Calculated properties

Task: estimate the r2SCAN meta-GGA result for LaPd₂Au (Pmma, no. 51).
Answer: volume 20.6 Å³/atom